First-principles data

LDA predicts that C4H5NO4Se (space group P-1) has a calculated electronic band gap of 2.52 eV. PBEsol gives AuCu3 (space group I4/mmm) (ε = +4.5% along [001], all other strain components zero) a calculated electronic band gap of 0.00 eV. When unstrained AuCu3 (phase not stated) is measured, the band gap is 0 eV (metallic, no gap).